Calculated properties

Crystal; Space group; Theory; V/N [A^3/atom]
CaLaMg2; Fm-3m; r2SCAN meta-GGA; 31.4
tetragonal PaPt5Si; #123; DFT (PBEsol); 16.6